1. a-SiO2 slab with 4.1 surface OH per nm², reaction Mo(CO)6 → Mo(CO)5* + CO at a full inhibitor layer of (dimethylamino)trimethylsilane (bound by SiMe3(NMe2) + H* → SiC3H9* + C2H7N; 2.8 per nm²), less one molecule per cell,, slab cell with a surface area of 1.45 nm²: r2SCAN+rVV10 (remark: one patch of a glass that a learned potential made; the slab has a lower form) Bader charge of the reacting O atom at the transition state -1.68 e, Bader charge of the reacting Mo atom at the transition state 1.42 e, Bader charge of the reacting C atom at the transition state 1.17 e